Simulation summary

formula, case, theory, remark, adsorption energy (negative if bound) [eV]
"benzotriazole adsorbed on dried amorphous SiO2, with strained, exposed Si and 1.4 free OH per nm²", "undissociated, 0.69 molecules/nm²", r2SCAN+rVV10, "this method missed its lab check; one small patch, and a learned potential made the glass; the surface is metastable, as it has a lower form", -1.74